First-principles data

TASK gives an ultrathin sheet of Ca2CdI6 in P-31m, #162 (layer number N = 1) an electron affinity χ of 3.04 eV.
EAM (force field) predicts that FeCo2Ni2 in I4mm, #107 has an elastic modulus C44 of 109.7 GPa, a Poisson's ratio (Voigt–Reuss–Hill average) of 0.329, a v_L (polycrystal) of 5.351 km/s, a v_t (polycrystal) of 2.703 km/s and a Debye temperature derived from elastic moduli of 404.0 K.
HSE gives the (010) Au2GaSn2 surface in Cmc2_1, #36 (film 6.5 angstroms in thickness) (remark: doubtful: the k-mesh, or the interpolation on it, may be too coarse) a WF of 4.14 eV.
r²SCAN gives a (110)-oriented film of BeGeN2 (roughly 7 angstroms thick, using the ordered phase's crystallographic axes, outermost beryllium atoms replaced by magnesium) a VBM depth below vacuum of 4.58 eV.
r²SCAN gives Cu replacing Sn (Cu_{Sn}) in Tl2CdSnCl6 in R3, #146 (1-in-4 replacement) a lattice parameter along the a axis of 7.369 Å, a cell parameter along the c axis of 18.17 Å, a mean dopant-site bond length (CN = 6) of 2.917 Å and a relative change in mean atomic volume of -4.963 %.
PBEsol+U gives Ti replacing Sc (Ti_{Sc}) in Y2ScAlO6 in R-3, #148 (1-in-4 replacement) a total magnetization of the cell of 1 Bohr magnetons and a maximum atom-resolved spin moment of 0.844 Bohr magnetons.
r2SCAN+SOC gives Ga replacing Au (Ga_{Au}) in Hf5Co2Au in I4/mcm, #140 (1-in-4 replacement) an electronic density of states near the Fermi level (within about 0.4 eV) of 0.879 states/eV per atom.
r2SCAN+SOC predicts that a neutral B interstitial in Zr4NbCN4 in R-3m (30-atom cell) has an electronic density of states near the Fermi level (within about 0.4 eV) of 0.302 states/eV per atom.
r²SCAN predicts that the (100) Cr3Pd7 surface in C2/m, #12 (film 13.5 angstroms in thickness) (remark: not the ground state) has a surface energy σ of 1.69 J m⁻².
GGA-PBEsol predicts that Cr5Al in Cmmm, #65 (remark: doubtful) has an electronic density of states near the Fermi level (within about 0.2 eV) of 0.582 states/eV per atom, a spin polarization near the Fermi level of 17.54 %, a Hill-averaged shear modulus G_H of 115.7 GPa, a Young's modulus (Voigt–Reuss–Hill average) of 285.0 GPa, a maximum atom-resolved spin moment of 1.535 Bohr magnetons and a Poisson's ratio (Voigt–Reuss–Hill average) of 0.232.
GAM predicts that Fe4Co3NiPt4 in Imm2, #44 (remark: doubtful: it includes the strain energy of another functional's geometry) has a formation enthalpy of -0.12 eV atom⁻¹.
HSE predicts that Si replacing Ge (Si_{Ge}) in LaCu3Ge2 in P6_3/mmc, #194 (1-in-12 replacement) has an electronic density of states near the Fermi level (within about 0.4 eV) of 0.331 states/eV per atom.
DFT-LDA gives the (100) Mg8In3 surface in C2/m, #12 (film 4.8 angstroms in thickness) (remark: doubtful: it includes the strain energy of another functional's geometry) a surface energy σ of 0.83 J m⁻².
PET-OMat-S (machine-learned potential) gives Sc4SbTe2S2 in C2/m, #12 a cell volume per atom of 24.5 Å³/atom.
r²SCAN predicts that Sb replacing S (Sb_{S}) (3-fold site) in Cs2PbZn2S4 in C2/m, #12 (1-in-12 replacement) has a total magnetization of the cell of 1 Bohr magnetons and a maximum atom-resolved spin moment of 0.164 Bohr magnetons.
HSEsol predicts that alpha-Pt2Si has an electronic density of states near the Fermi level (within about 0.4 eV) of 0.206 states/eV per atom.